Task: estimate the DFT-PBEsol result for RuCo5 in Amm2.
Answer: volume 10.8 Å³/atom

Q: What does DFT-PBE give for InAl3O6 in R-3 (R-3 order with 50% unlike pairs)?
A: The formation energy per atom is -2.58 eV/atom.

Q: What does DFT-r2SCAN give for LuAuSn in F-43m (remark: without LO-TO splitting)?
A: The highest phonon wavenumber at q = 0 (without LO–TO splitting) is 142 1/cm.

Q: What does revPBE give for monoclinic HfCrAs4 in Cm (keeping the HfMoAs4 lattice) (remark: doubtful: so small a gap may close between the k-points)?
A: The calculated band gap is 0.04 eV.